Calculated properties

## Y8GeAs4S3 in R-3m
r²SCAN results
real part of the dielectric function at 633 nm: 5.3
imaginary permittivity ε″ at 633 nm: 6.3

## Mn4GeSiC2 in #187
r²SCAN results
real part of the dielectric function at 633 nm: 6.8
imaginary permittivity ε″ at 633 nm: 31

## ordered Mg2.5Zn0.5Au in #55
r²SCAN results
real part of the dielectric function at 633 nm: -24
imaginary permittivity ε″ at 633 nm: 15

## Ba4ZnNb3O12 in #229
r²SCAN results
real part of the dielectric function at 633 nm: 4.1
imaginary permittivity ε″ at 633 nm: 0.15

## Pd8Ge2Si in #12
r²SCAN results
real part of the dielectric function at 633 nm: -3.2
imaginary permittivity ε″ at 633 nm: 21

## NiRuGe4 in #140
r²SCAN results
real part of the dielectric function at 633 nm: 4.3
imaginary permittivity ε″ at 633 nm: 15

## MgZrIr2 in #225
r²SCAN results
real part of the dielectric function at 633 nm: -7.9
imaginary permittivity ε″ at 633 nm: 12

## Ti3Pd12Al in #123
r²SCAN results
real part of the dielectric function at 633 nm: -1.8
imaginary permittivity ε″ at 633 nm: 49